Formula & Space group & Functional & Result \\
\hline
tetragonal CrRh$_2$Pd & P4/mmm & r2SCAN + spin-orbit coupling & orbital moment per Cr atom (M ∥ c) 0.004 μ_B; orbital magnetic moment of chromium with spins along the a axis 0.018 μ_B \\
Er$_3$Fe$_5$O$_{12}$ garnet & - & r2SCAN & magnon energy bandwidth 125 meV \\